Calculated properties

Crystal & Symmetry & Case & Theory & Result \\
\hline
rock-salt HfC & - & +3% biaxial strain in the (111) plane & DFT-PBEsol & electronic density of states near the Fermi level (within about 0.2 eV) 0.152 states/eV per atom; mean Fermi velocity ⟨vF⟩ 5.803 10⁵ m/s; energy relative to the unstrained structure 35.16 meV per atom; avg. in-plane stress (+ = tension) 14.62 GPa \\
Ca1 Pd2 Sn1 & #166 & - & DFT-PBEsol & electronic density of states near the Fermi level (within about 0.2 eV) 0.499 states/eV per atom; mean Fermi velocity ⟨vF⟩ 6.939 10⁵ m/s; G_Hill 30.56 GPa; E_VRH 76.22 GPa; single-crystal elastic constant C11 167.2 GPa; single-crystal elastic constant C12 79.69 GPa \\